Calculated properties

When the titanium vanadium tungsten carbide TiVW$_2$C$_4$ (space group R$\bar{3}$m, No. 166) is calculated with r²SCAN, the total magnetic moment per atom is 0.00 μB/atom.
When the (10$\bar{1}$2) surface plane of hafnium tungsten carbide HfW$_4$C$_5$ (space group P6$_3$/mmc, No. 194) is calculated with r²SCAN, the work function φ is 4.88 eV.
We ran r²SCAN+rVV10 on the mercury cadmium selenide HgCd$_2$Se$_3$ (space group Cc, No. 9) and found that its total magnetic moment per atom is 0.00 μB/atom.
We ran r²SCAN on MgFe$_2$Ir$_2$ intermetallic (space group P4/nmm, No. 129) and found that its cell volume per atom is 14.5 A^3/atom.